First-principles data

| formula | space group | theory | remark | result |
|---|---|---|---|---|
| Bi2Te3-type In2Te3 | - | r2SCAN+rVV10 | - | average interband contribution to Im(ε) in the 800–2500 nm range 11 |
| TaWFe4 | F-43m | r²SCAN | - | perceptual lightness L* 81; CIELAB a* 0.00; CIELAB b* 0.00; CIELAB chroma C* 1 |
| Al13Ru4 | #12 | r²SCAN | - | C44 86.9 GPa; C55 73.8 GPa; C66 79.1 GPa; C15 -10.9 GPa; C25 -24.5 GPa; C35 28.3 GPa |
| SrBF4Br | #31 | r²SCAN | - | convex hull distance ΔE_hull 14 meV per atom; cohesive energy (E_coh) 5.07 eV/atom; mass per unit volume 3.90 g/cm³ |
| Nb2Ta9 | #12 | r²SCAN | - | perceptual lightness L* 69; CIELAB a* 9; CIELAB b* -4; CIELAB chroma C* 10 |
| Ni9Mg2Nd | #166 | r²SCAN | - | bulk modulus B0 144 GPa |
| Ca3Cu4Zn4 | Immm | r²SCAN | - | DOS at EF 0.45 per eV per atom |
| Hf3TiN | C2/m | r²SCAN | - | zz component of the Ti electric-field-gradient tensor in its principal axis system 4.29 ×10²¹ V/m²; η of the EFG at Ti 0.77; Ti quadrupolar coupling magnitude 25.6 MHz; highest Ti NQR frequency 5.15 MHz; zz component of the N electric-field-gradient tensor in its principal axis system -0.45 ×10²¹ V/m²; η of the EFG at N 0.38 |
| RuCaF6 | #148 | r²SCAN | - | formation energy from the elements -2.84 eV/atom |
| FeMg3O4 | #69 | r2SCAN+U | - | number of 3d electrons per iron atom in filled states 6.2; VBM-referenced center of mass of the occupied Fe 3d partial DOS -3.52 eV; number of 2p electrons per oxygen atom in filled states 5.5; VBM-referenced center of mass of the occupied O 2p partial DOS -4.13 eV |
| Ca3Se2O6Cl2 | #5 | r2SCAN shifted to the HSE06 gap | - | RI at 589 nm (9° from the c axis) 1.74; b-axis refractive index at 589 nm 1.84; refractive index at 589 nm nearly parallel to a* 1.86 |
| Zn6Y5Sr | #65 | r²SCAN | - | R at λ = 450 nm 49 %; R at λ = 550 nm 49 %; R at λ = 633 nm 51 %; R at λ = 650 nm 51 % |
| Hf2RuPt | Cmcm | r²SCAN | - | perceptual lightness L* 77; CIELAB a* 1; CIELAB b* 5; CIELAB chroma C* 5 |
| Nd2Si2O7 | P21/c | r2SCAN shifted to the HSE06 gap | 4f levels left out | direct absorption edge (α = 1 μm⁻¹) 6.70 eV; calculated onset–gap separation (E_onset − E_gap) 0.34 eV; direct absorption edge (α = 10 μm⁻¹) 7.57 eV; α_direct at λ = 589 nm 0.00 per μm; limiting efficiency of a 0.5-micrometre-thick solar cell based on the direct absorption spectrum 0.0 % |
| Mo2InRbO8 | #164 | r2SCAN shifted to the HSE06 gap | - | direct absorption edge (α = 1 μm⁻¹) 5.85 eV; calculated onset–gap separation (E_onset − E_gap) 0.14 eV; direct absorption edge (α = 10 μm⁻¹) 5.95 eV; α_direct at λ = 589 nm 0.00 per μm; limiting efficiency of a 0.5-micrometre-thick solar cell based on the direct absorption spectrum 0.0 % |
| SnSr2Se3 | #15 | r2SCAN+rVV10 | - | Sn–Se nearest-neighbor distance 2.79 Å; Sr–Se nearest-neighbor distance 3.10 Å |
| TcHgTl2Cl8 | #2 | r2SCAN+rVV10 | - | mean Tl Bader volume 29.4 Å^3; mean Hg Bader volume 25.8 Å^3; mean Tc Bader volume 12.3 Å^3; mean Cl Bader volume 28.9 Å^3 |
| GaRh7 | #225 | r²SCAN | - | zz component of the Ga electric-field-gradient tensor in its principal axis system 0.00 ×10²¹ V/m² |
| Sc3PSe2 | Immm | r²SCAN | - | formation energy from the elements -1.85 eV/atom |
| Ga4InPd3Ba2 | #115 | r²SCAN | - | Drude plasma frequency 3.86 eV; Fermi velocity vF (rms) 4.24 ×10⁵ m/s; product of electrical resistivity ρ and carrier mean free path λ 15.3 ×10⁻¹⁶ Ω m²; minimum unscreened plasma frequency 2.54 eV; Drude plasma energy (maximum over directions) 4.37 eV; ρλ product along the best axis 12.1 ×10⁻¹⁶ Ω m² |
| MoTaHf | #107 | r²SCAN | - | bulk resistivity times mean free path along the axis where the product is largest 16.0 ×10⁻¹⁶ Ω m² |
| C38H38O4 | #2 | r2SCAN+rVV10 | - | calculated Eg 3.19 eV |
| Mn23C6 | #225 | r²SCAN | - | net magnetization 0.33 T; spin polarization ratio at the Fermi level -20 % |
| InSn2Se3 | Immm | r2SCAN+rVV10 | - | cell volume per atom 26.2 A^3/atom |